## Ge on Si's site near the interface of SiO2 on Si0.5Ge0.5(001) strained to Si, 5.8 Å into the amorphous SiO2 from interface 1, at a site bonded to 4 O, Fermi level at the VBM of Si0.5Ge0.5, against Ge and Si
r²SCAN results
remark: one site in one model; not checked against measurements
E_form(q = 0): 3.76 eV

## grain-boundary diffusion of F along the (20-21)[1-210] symmetric tilt boundary of hcp Ru
r²SCAN results
remark: this method missed its lab check
relative energy of substitutional F, referenced to the most stable F state there: 0.00 eV
energy of the F_Ru–V_Ru pair relative to the most stable F state there: 1.13 eV
energy of the F interstitial relative to the lowest-energy F configuration there: 1.33 eV

## (101) face of alpha-cristobalite SiO2 carrying 4.9 hydroxyls per square nanometre as single silanols, C atom (bonded to 3 H and C; one of 2 alike) of intact adsorbed InMe2(OiPr), adsorbed at an areal density of 0.61/nm²
r2SCAN ΔSCF on r2SCAN+rVV10 geometries results
remark: its lab check passed, but had no case like this; at best metastable, as a reacted form is lower
BE(C 1s) relative to E_vac of the surface prior to adsorption (single-line experimental calibration): 290.11 eV

## BPSG (Si28B6P4O75 model, Si:B:P = 14:3:2), one triplet O2 molecule, at one cell's bottleneck, in a ring of 5 Si, 3 B, 2 P and 10 O atoms, centred 2.05 Å from the nearest atom of the undisturbed glass, closest contact O to B 2.48 Å
rev-vdW-DF2 on r2SCAN+rVV10 geometries results
remark: not checked against measurements; the glass is a bond-switching model; the search can miss sites where the gas takes an electron or reacts
overall permeation barrier along the optimal minimum-energy path (MEP) through the glass, referenced to the isolated gas species: 0.94 eV
diffusion barrier (highest point on the lowest-barrier path through the glass, relative to the lowest-energy site): 1.16 eV

## gaseous Rh(acac)2, name: bis(acetylacetonato)rhodium
G0W0@ωB97X-D3(BJ)//ωB97X-D3(BJ) results
remark: not checked against measurements
binding energy of occupied level 31, counted from the highest, with levels of like energy grouped: 31.3 eV

## reaction Pt(acac)2(g) + 6 NH3(g) → Pt(s) + 6 HCN(g) + 4 CO(g) + 13 H2(g), acac: acetylacetonate
RPBE//rev-vdW-DF2 results
remark: this method missed its lab check, putting depositions too far uphill
electronic energy of reaction: 16.31 eV
Gibbs free energy change at 200 °C for gaseous reactants and products each at 1 bar: 2.57 eV
Gibbs free energy change at 300 °C for gaseous reactants and products each at 1 bar: 0.38 eV
Gibbs free energy change at 400 °C for gaseous reactants and products each at 1 bar: -1.84 eV

## HNMe2 adsorbed on hydroxylated tetragonal SrTiO3(001), SrO-ended, with 3.3 OH that bridge two Sr and 3.3 lattice OH per nm², coverage 0.83 per nm², intact
r2SCAN+rVV10 in VASP results
remark: not checked against measurements; the real surface's reconstruction is left out; the surface is metastable, as it has a lower form
energy of adsorption, negative when adsorption is favorable: -0.90 eV

## Si-I, Ca(i) defect, charge 0, spin 1, about C3v symmetry, nucleus: Si with 4 Si at 2.34 to 2.49 Å and 1 Ca at 2.82 Å, 2.82 Å from the atom with the most spin, mean of 3 alike
DD-PBE0 on HSE06 geometries results
remark: probably depends on the cell's size
atomic spin population (Voronoi partitioning): 0.049 electrons

## 6-coordinate surface site on α-AlF3(01-12), reaction Al(NH2)3* → Al vacancy + Al(NH2)3(g) at a top Al atom (originally bonded to 6 F), A = 1.92 nm² per surface cell
RPBE//r2SCAN+rVV10 results
remark: not checked against measurements
energy change on desorption of the etch product: 4.02 eV

## the reaction HfNF* + H* → HfN* + HF* on Hf/N-terminated HfN(100)
optB88-vdW//rev-vdW-DF2 results
remark: the same calculation in rev-vdW-DF2 missed its lab check; freeing the products takes more than this barrier; a lower minimum lies just before the saddle; only an estimate, as no saddle converged; a reactant or product has no intact minimum
activation energy relative to the separately adsorbed reactants: 2.88 eV

## hydrogenated a-Si containing 10 atomic percent hydrogen (represented by H12Si108), reaction Si-H + HCl → Si-Cl + H2 of one molecule with one Si-H bond, one typical site, bond length 1.5 Å, first shell of attacked Si: H 1.50 Å, Si 2.33 Å, Si 2.35 Å, Si 2.48 Å, first shell of leaving H: 1 Si
PBE0-D3(BJ) on r2SCAN+rVV10 geometries results
remark: not checked against measurements; a learned potential made the glass; some cells of the glass have a lower form
energy of the molecular precursor state relative to the gas-phase molecule plus the empty glass: 0.59 eV

## amorphous indium zinc oxide with an atomic In:Zn ratio of 1:3, O atom (neighbours Zn at 1.90 Å (which has 4 O), Zn at 2.01 Å (4 O), Zn at 2.02 Å (4 O), In at 2.08 Å (5 O); 2.39 Å from the defect) at an O vacancy (charge +2; the missing O was bonded to 2 In and 2 Zn; nearest metals Zn at 2.1 Å, Zn at 2.5 Å, In at 2.5 Å, Zn at 2.9 Å and In at 2.9 Å)
LAK with a full core hole on r2SCAN geometries results
remark: such values missed their lab check; a learned potential made the glass; includes a lasting rearrangement of the glass
O K-edge onset energy relative to that of the same atom in the defect-free cell: -0.19 eV
O K-edge absorption centroid shift relative to the same atom without the defect: 0.20 eV